DFT (r2SCAN) gives trigonal zinc oxide (No. 156) ((0001) biaxial strain, ε = -2.4%) a calculated bandgap of 1.15 eV. In the lab, unstrained ZnO (P63mc) shows a band gap of 3.2 eV (300 K).

r2SCANh predicts that tetragonal K2ScF5 (No. 123) has a calculated bandgap of 8.27 eV.

RS-DDH gives Cd3ZnTe4 (Cm) a calculated bandgap of 1.59 eV.

hybrid DFT (HSE06) gives monoclinic CaYAu2Zn2 (No. 12) a calculated bandgap of 0.00 eV.

HSEsol predicts that hexagonal TiZnAl (No. 187) (constrained to the TiZnGa lattice) has a calculated bandgap of 0.00 eV.

DFT (r2SCAN) predicts that cubic copper thiophosphate (No. 215) (remark: doubtful: the gap is so narrow that the bands may be crossed or inverted) has a calculated bandgap of 0.02 eV.

DFT (LDA) predicts that monoclinic CuGaSeS (No. 9) has a calculated bandgap of 0.70 eV. In experiments on CuGaSeS (I-42d), the optical gap is 1.92 eV (absorption).

HSEsol gives orthorhombic Y2ZrIn2 (No. 71) a calculated bandgap of 0.00 eV.